Compound; Space group; Case; Functional; Remark; Result
Nb2TiZnO8; P2; neutral Ti_Nb (4-fold site), 24-atom supercell, elemental reference states; r²SCAN; doubtful: the cell's symmetry or starting geometry may have kept it from a lower structure; E_form 1.54 eV
Al2GaPSb2 (100); Imm2; slab thickness = 6.3 Å; PET-OMAD-S+D3(BJ) (machine-learned potential); -; surface formation energy 0.91 J/m^2
Tl3NaBr4; Cmmm; Te_Br (next to 2 Na and 4 Tl), 25% Te substitution; LDA; doubtful; "total spin magnetic moment of the cell 0.333 Bohr magnetons; highest spin magnetic moment among all atomic sites 0.133 Bohr magnetons"
ZnIr4Nb3; P4/mmm; -; GGA-PBEsol; -; enthalpy of formation -0.46 eV per atom
Sc2Ni12P7; P-6; -; HSE; -; density of electronic states g(E) within roughly 0.4 eV on either side of the Fermi level 0.356 states/eV per atom
PdLa2Sb2; P63mc; neutral Pd_i, simulation box of 40 atoms; HSE; -; density of electronic states g(E) within roughly 0.4 eV on either side of the Fermi level 0.130 states/eV per atom
Y3Te2Se (001); I4/mmm; slab thickness = 9.1 Å; GAM; doubtful; electron work function 3.10 eV
Sr2IrO3; Immm; (100) surface, 5.5 Å film; r2SCAN+D3(BJ); -; surface formation energy 1.64 J/m^2